InSc5N6 (No. 65), (001) in-plane biaxial strain of -2% | PBEsol | cell volume per atom: 11.1 A^3/atom
ordered GeS0.125Se0.875 (No. 6), (001) in-plane biaxial strain of -2.4% | LDA | strain-induced change in total energy: 9.487 meV atom⁻¹ | average in-plane stress (tensile positive): -2.272 GPa
Cu2Ta2P3Cl3 (Amm2) | MACE-MPA-0 (machine-learned potential) | heat of formation: -0.45 eV/atom
YTaO4 (yttrium tantalate) (No. 65) | GW (G₀W₀@PBE) | computed energy gap: 4.13 eV; vs observed: YTaO4 (phase not stated): optical gap 5.1 eV (undoped, absorption and luminescence spectra)
GeCO4 (No. 216) | LDA | heat of formation: -1.26 eV/atom
CuCo2Fe (No. 123) | PET-OMat-S (machine-learned potential) | compression modulus: 174 GPa
β-NaFeO2-type zinc germanium nitride, (001) in-plane biaxial strain of +3% | PBE+D3+U | strain-induced change in total energy: 21.67 meV atom⁻¹ | average in-plane stress (tensile positive): 10.23 GPa
MoP2 (molybdenum diphosphide) (No. 36), +4.5% shear, axes [100] and [010] | r²SCAN | density of states N(E) averaged over approximately EF ± 0.2 eV: 0.160 states/eV per atom | strain-induced change in total energy: 11.76 meV atom⁻¹ | shear stress: 5.661 GPa